[LDA+U] trigonal BaSr₂Zr₃O₉ (barium strontium zirconium oxide) (space group P3̄m1), in the BaSr₂Ti₃O₉ lattice: calculated energy gap = 3.35 eV
[PET-OMat-S (machine-learned potential)] GaAlAsSb (space group P3m1), +1.6% biaxial strain in the (0001) plane: mean atomic volume = 27.4 Å³ per atom
[PBEsol] tetragonal intermetallic Mn₂PtPd₅ (space group P4/mmm), (110)-plane biaxial strain: -0.8%: mean atomic volume = 14.2 Å³ per atom
[SevenNet-0 (machine-learned potential)] orthorhombic Pt₂Ti₂GeSi (space group Pmn2₁) (remark: without LO-TO splitting): highest optical phonon frequency at Γ = 367 cm-1
[PBE+D3(BJ)] rhombohedral MoSeTe (space group R3m): hole effective mass (harmonic mean over directions) = 1.061 mₑ, arithmetic mean of the Voigt and Reuss shear moduli = 37.34 GPa, VRH Young's modulus = 90.91 GPa, single-crystal elastic constant C11 = 158.7 GPa, single-crystal elastic constant C12 = 37.03 GPa
[PBE] rhombohedral NaLaS₂ (sodium lanthanum sulfide) (space group R3̄m): mean atomic volume = 26.0 Å³ per atom
[PBE] monoclinic Pb₇SeTe₆ (space group C2/m), (001)-plane biaxial strain: -0.8%: calculated energy gap = 0.35 eV
[LDA] FeCo2Ni (space group P4/mmm), -1% uniaxial strain along [100]: c lattice constant = 3.448 Å, crystallographic density Dx = 9.516 g/cm3, mean nearest-neighbour distance = 2.423 Å, min. Fe–1NN distance = 2.423 Å, longest center-to-vertex distance in the Fe coordination polyhedron = 2.440 Å, mean ε_trans = 0.408 %
[MACE-MPA-0 (machine-learned potential)] orthorhombic GeHf₂O₆ (space group C222): mean atomic volume = 22.2 Å³ per atom
[WC] trigonal HfWN₂ (hafnium tungsten nitride) (space group P3m1): density of states within about 0.2 eV of the Fermi energy = 0.255 states/eV per atom, mean magnitude of the group velocity on the Fermi surface = 2.206 10⁵ m/s
[PBEsol] C14 Laves phase Fe₂Ti, +1% axial strain in the [112̄0] direction: magnetization M = 0.37 μB/atom
[PBEsol] RbLiTa2O6 (space group Fm-3m): mean atomic volume = 12.6 Å³ per atom